First-principles data

Calculations on an O vacancy near the interface of SiO2 on Si3N4 (2.6 Å into the amorphous SiO2 from interface 2, at a site bonded to 2 Si) with HSE06 (remark: one site in one model; shallow levels aren't counted) yield an energetically favored charge state with the Fermi level at the top of the valence band of amorphous Si₃N₄ of 2 e and a stable charge q with the Fermi energy at the amorphous Si₃N₄ conduction-band edge of 0.00 e.